Calculated properties

We ran RPBE on cadmium impurity at the (10-12)[1-210] symmetric tilt boundary in hexagonal close-packed titanium (one solute atom per 0.81 nm²) (remark: the same calculation in r2SCAN missed its lab check) and found that its ΔE_seg for the most stable segregation site, bulk Ti substitutional reference (negative = attractive) is -0.13 eV.